First-principles data

With r2SCAN, we obtain for Al12Hf35N25 [C2/m] a magnetic moment of 0.00 μB per atom.
Calculations on Na2PtO2 [Immm, no. 71] with r2SCAN yield a magnetic moment of 0.00 μB per atom.
With r2SCAN, we obtain for K2B4N5H [P21/c, no. 14] a magnetic moment of 0.00 μB per atom.
Calculations on HfTi2N2 [Immm, no. 71] with r2SCAN yield a magnetic moment of 0.00 μB per atom.
Calculations on Ho3Ac(OH)12 [P-6] with r2SCAN (remark: 4f moments left out) yield a magnetic moment of 0.00 μB per atom.
Calculations on Cs2NaYBr6 [P21/c, no. 14] with r2SCAN yield a magnetic moment of 0.00 μB per atom.
With r2SCAN, we obtain for Bi2Ti4O11 [C2/m, no. 12] a magnetic moment of 0.00 μB per atom.
Calculations on AgAl2F7 [P-1, no. 2] with r2SCAN yield a magnetic moment of 0.00 μB per atom.
Calculations on CuAu3Al2 [Pmn21, no. 31] with r2SCAN yield a magnetic moment of 0.00 μB per atom.
With r2SCAN, we obtain for Pt4Cu3Au12 [P63/m, no. 176] a magnetic moment of 0.00 μB per atom.
Calculations on K8HC15O(OH)7 [P-1, no. 2] with r2SCAN+rVV10 yield a magnetic moment of 0.00 μB per atom.
Calculations on Ni6V2O9 [P-31c, no. 163] with HSE06 yield a magnetic moment of 0.00 μB per atom.